{"compound": "reaction Rh(acac)(cod)* + H* → Rh(cod)* + Hacac* on Rh(111) precovered with 5.1 H per nm²", "system": "1.57 nm² cell, Hacac: acetylacetone (enol), acac: acetylacetonate, cod: 1,5-cyclooctadiene", "method": "rev-vdW-DF2", "remark": "a lower path, on which other bonds change too, may exist", "transition-state Rh–O bond length for the bond being broken [Å]": 2.40, "r(O···H) of the newly forming bond in the transition structure [Å]": 1.34, "ν‡ (magnitude of the imaginary frequency, fixed slab) [cm-1]": 1139, "net Bader charge of the adsorbate at the transition state [e]": -0.02, "change in forward activation energy on including zero-point energy [eV]": -0.10}